formula & symmetry & case & functional & volume [Å³/atom] \\
\hline
Li2ZnSnS4 & I-42m & +0.75% uniaxial strain along [100] & DFT (PBE) & 21.7 \\